With r2SCAN meta-GGA, we obtain for the (101) surface plane of rammelsbergite (nickel diarsenide) (Pnnm, orthorhombic) (As-terminated, with Ni beneath) a tensile surface stress averaged over directions of 0.0 N/m. With r2SCAN meta-GGA, we obtain for the (110) surface of Pd4Si (Cmmm) (ending in Pd over Pd and Si) a tensile surface stress averaged over directions of 1.3 N/m. With r2SCAN meta-GGA, we obtain for the (10-11) surface plane of hexagonal Zr5GaSn3 intermetallic (P63/mcm, hexagonal) (terminated by half a layer of Zr2Ga, with Sn beneath) a tensile surface stress averaged over directions of 1.4 N/m. Calculations on the (010) surface plane of monoclinic lanthanum diphosphide (LaP2) (Cc, monoclinic) (P-terminated, with La beneath) with r2SCAN meta-GGA yield a tensile surface stress averaged over directions of 0.5 N/m. With r2SCAN+rVV10, we obtain for the (101) surface plane of monoclinic iron tantalum telluride FeTaTe3 (P21/m, monoclinic) (Te-terminated, with Te and Ta beneath) a tensile surface stress averaged over directions of 0.2 N/m. Calculations on the (102) surface plane of monoclinic indium tin sulfide In2Sn3S7 (P21/m, monoclinic) (S-terminated, with S and InSnS2 beneath) with r2SCAN meta-GGA yield a tensile surface stress averaged over directions of 0.1 N/m. With r2SCAN+rVV10, we obtain for the (110) surface of Cd2SeS (I-42d) (ending in Cd2SeS over Cd2SeS) a tensile surface stress averaged over directions of 0.2 N/m. Calculations on the (0001) surface of Mn3Cr2Te8 (P-3m1) (ending in half a plane of Cr over 3 Te) with r2SCAN+rVV10 yield a tensile surface stress averaged over directions of 0.5 N/m. With r2SCAN meta-GGA, we obtain for the (0001) surface of Tb5Si3B (P63/mcm) (ending in half a plane of Tb2B over Tb3Si3) a tensile surface stress averaged over directions of -0.3 N/m. With r2SCAN meta-GGA, we obtain for the (001) surface of Zr3IrS (Cmcm) (ending in half a plane of S over Zr) a tensile surface stress averaged over directions of 1.6 N/m. Calculations on the (10-10) surface plane of hexagonal thallous arsenate (Tl3AsO4) (P63, hexagonal) (Tl-terminated, with O and Tl beneath) with r2SCAN meta-GGA yield a tensile surface stress averaged over directions of 0.1 N/m. Calculations on the (110) surface plane of L12 Cu3Ag (terminated by half a layer of Cu, with CuAg beneath) with r2SCAN meta-GGA yield a tensile surface stress averaged over directions of 1.6 N/m. Calculations on the (001) surface plane of orthorhombic strontium copper oxide SrCu2O3 (Cmmm, orthorhombic) (terminated by half a layer of Sr, with Cu2O3 beneath) with r2SCAN meta-GGA yield a tensile surface stress averaged over directions of -0.3 N/m. With r2SCAN+rVV10, we obtain for the (111) surface plane of cubic cesium tantalum chloride Cs2TaCl6 (Fm-3m, cubic) (Cs-terminated, with 3 Cl beneath) a tensile surface stress averaged over directions of 0.2 N/m. With r2SCAN meta-GGA, we obtain for the (010) surface plane of Fe3C-type Pt3Si (Pt-terminated, with PtSi beneath) a tensile surface stress averaged over directions of 1.6 N/m. With r2SCAN meta-GGA, we obtain for the (123) surface plane of orthorhombic Y3Pt2Ga9 intermetallic (Immm, orthorhombic) (terminated by 2 Ga, with Ga beneath) a tensile surface stress averaged over directions of 1.5 N/m. Calculations on the (121) surface plane of tetragonal CaAg4 intermetallic (I4/m, tetragonal) (CaAg4-terminated, with CaAg4 beneath) with r2SCAN meta-GGA yield a tensile surface stress averaged over directions of 1.0 N/m. With r2SCAN meta-GGA, we obtain for the (110) surface plane of orthorhombic scandium telluride Sc5Te2 (Cmcm, orthorhombic) (Sc-terminated, with Sc, Te, Sc and Sc beneath) a tensile surface stress averaged over directions of 1.6 N/m. With r2SCAN meta-GGA, we obtain for the (101) surface plane of tetragonal lanthanum iron germanide LaFe2Ge2 (I4/mmm, tetragonal) (terminated by half a layer of La, with Fe beneath) a tensile surface stress averaged over directions of 0.4 N/m. With r2SCAN meta-GGA, we obtain for the (110) surface of Sc4O5 (I4/m) (ending in half a plane of O over Sc and O) a tensile surface stress averaged over directions of 1.2 N/m. With r2SCAN+rVV10, we obtain for the (010) surface plane of montroydite (mercury monoxide) (HgO-terminated, with HgO beneath) a tensile surface stress averaged over directions of 0.5 N/m. With r2SCAN meta-GGA, we obtain for the (110) surface plane of cubic FePd7 intermetallic (Fm-3m, cubic) (terminated by half a layer of Pd, with FePd3 beneath) a tensile surface stress averaged over directions of 1.3 N/m. With r2SCAN meta-GGA, we obtain for the (0001) surface of SrPdP (P63/mmc) (ending in half a plane of Sr over PdP) a tensile surface stress averaged over directions of 0.0 N/m. Calculations on the (001) surface of LiSr2ReN4 (P21/m) (ending in Sr over N) with r2SCAN meta-GGA yield a tensile surface stress averaged over directions of -0.6 N/m. Calculations on the (110) surface plane of fcc elemental lead (Pb-terminated, with Pb beneath) with r2SCAN meta-GGA yield a tensile surface stress averaged over directions of 0.0 N/m. With r2SCAN meta-GGA, we obtain for the (111) surface plane of tetragonal RuGa3 intermetallic (P42/mnm, tetragonal) (terminated by half a layer of Ga, with Ga beneath) a tensile surface stress averaged over directions of 1.4 N/m. With r2SCAN meta-GGA, we obtain for the (001) surface plane of orthorhombic Mg2Au intermetallic (Pnma, orthorhombic) (Mg-terminated, with Au beneath) a tensile surface stress averaged over directions of 0.5 N/m. With r2SCAN meta-GGA, we obtain for the (10-11) surface plane of rhombohedral germanium triphosphide (GeP3) (R-3m, rhombohedral) (GeP-terminated, with 2 P beneath) a tensile surface stress averaged over directions of -0.5 N/m. Calculations on the (10-10) surface of Hf2InN (P63/mmc) (ending in In (out of Hf2In) over 2 Hf (out of Hf2In) and 2 N) with r2SCAN meta-GGA yield a tensile surface stress averaged over directions of 1.7 N/m. Calculations on the (100) surface plane of orthorhombic YbSb2S4 (Pnma, orthorhombic) (S-terminated, with YbS and Sb beneath) with r2SCAN meta-GGA yield a tensile surface stress averaged over directions of 0.3 N/m. Calculations on the (111) surface of B2 ZrCo (Pm-3m) (ending in half a plane of Zr over Co) with r2SCAN meta-GGA yield a tensile surface stress averaged over directions of 2.3 N/m. With r2SCAN+rVV10, we obtain for the (01-1) surface plane of triclinic triarsenic acid (H5As3O10) (P-1, triclinic) (terminated by half a layer of H, with H and O beneath) a tensile surface stress averaged over directions of 0.4 N/m.